According to TM, a Pt-for-Ir substitution in Ru₃Ir₂Co in P3̄m1 (25% Pt) has an average DOS within approximately ±0.4 eV of the Fermi level of 1.129 states/eV per atom, a spin polarization around the Fermi energy of -7.22 %, a total magnetization of the cell of 2.616 Bohr magnetons and a maximum site-projected spin moment of 1.438 Bohr magnetons.